{"compound": "H-transfer step from adsorbed PH2 to the Mo(110) surface, PH2* → PH* + H*", "method": "r2SCAN+rVV10//rev-vdW-DF2", "remark": "the same calculation in rev-vdW-DF2 missed its lab check", "reaction barrier measured from the adsorbed reactant [eV]": 0.01}
{"compound": "Nb", "system": "Ga-vacancy complex, in the lowest form on its migration path", "method": "RPBE", "remark": "the same calculation in PBEsol missed its lab check", "lowest eigenvalue of the elastic dipole tensor (positive for lattice expansion) [eV]": -12.1, "P_2, elastic dipole tensor eigenvalue with P_1 ≤ P_2 ≤ P_3 (positive for expansion) [eV]": -12.1, "highest principal component of the elastic dipole tensor, P_max (positive for expansion of the host) [eV]": -9.4}
{"compound": "O vacancy with added N near the amorphous HfO2/amorphous In3GaZn2O8 interface", "system": "6.4 Å into the amorphous In3GaZn2O8 from interface 1", "method": "HSE06", "remark": "one site in one model; a lower structure may be missing; includes a wider rearrangement of the stack; not checked against measurements", "binding energy of N relative to a free N atom (positive if bound), charge state +2 before and after binding [eV]": 1.64, "nitrogen binding energy (positive when bound, relative to the free atom) for E_F at the top of the valence band of amorphous In3GaZn2O8 [eV]": 2.78, "E_b(N) at E_F = midgap of a-In3GaZn2O8 (vs. free N atom, E_b > 0 means bound) [eV]": 1.65}
{"compound": "a-SiO2 slab with 4.1 surface OH per nm²", "system": "reaction O-H* + SiHCl3 → O-SiCl3* + H2, 1.45 nm² cell", "method": "optB88-vdW//r2SCAN+rVV10", "remark": "r2SCAN+rVV10 missed its lab check on barriers; one patch of a glass that a learned potential made; the slab has a lower form", "E_a from the adsorbed state [eV]": 1.41, "energy of the transition state with respect to the separated reactants [eV]": 0.59}
{"compound": "the gas-phase dissociation ZrMeF → ZrF + CH3", "method": "ωB97M-V//ωB97X-D3(BJ)", "remark": "not checked against measurements; a ground state's spin is unsure", "0 K bond dissociation energy [eV]": 2.89}
{"compound": "S substituting for W in an isolated 2H-WS2 monolayer biaxially compressed by 2%", "method": "rev-vdW-DF2", "thermodynamically stable charge state with the Fermi level at mid-gap [e]": 0.00}
{"compound": "amorphous phase of In-Ga-Zn-O with 1:1:4 cation stoichiometry", "system": "metal atom (of those within 4 Å) whose 1s level changes most at interstitial H (charge +1)", "method": "HSE06 on r2SCAN geometries", "remark": "such values missed their lab check, which had only other elements; a learned potential made the glass; most sites include a lasting rearrangement of the glass", "mean absolute ¹¹⁵In NQCC (C_Q) for 4 sites occupied by In [MHz]": 287, "min. absolute ¹¹⁵In QCC (C_Q, 4 In sites) [MHz]": 228, "unsigned quadrupolar coupling C_Q of the ¹¹⁵In nucleus, greatest value among 4 sites where the species is In [MHz]": 379, "¹¹⁵In C_Q magnitude std. dev. (1σ, 4 In sites) [MHz]": 67}
{"compound": "amorphous Ga-Zn oxide (Ga:Zn = 2:1)", "system": "Ga atom (neighbours O at 1.83, 1.83, 1.84 and 1.88 Å; nearest metal Zn at 2.84 Å; 1.45 Å from the defect) at an O vacancy (charge +1; the missing O was bonded to 3 Ga; nearest metals Ga at 1.5 Å, Ga at 2.2 Å, Ga at 2.6 Å, Zn at 3.3 Å and Ga at 3.3 Å)", "method": "LAK on r2SCAN geometries", "remark": "a learned potential made the glass; this form is never the stable one in HSE06", "s-orbital spin population in the atom's PAW sphere [electrons]": 0.003, "p-orbital spin population in the atom's PAW sphere [electrons]": 0.005, "atomic d spin population ρ_d within the PAW radius [electrons]": 0.002}